HSE06 hybrid DFT gives substitutional Li on the Au site (site 1 of 3) in Au4In3MgSr2 (C222) (1 out of 12) a density of states within about 0.4 eV of the Fermi level of 0.434 states/eV per atom. r2SCAN meta-GGA gives S substituting for N in Fe7GaN2 (Fm-3m) (1 in 8) (remark: doubtful: it includes the strain energy of another functional's geometry) a substitution energy of 1.75 eV.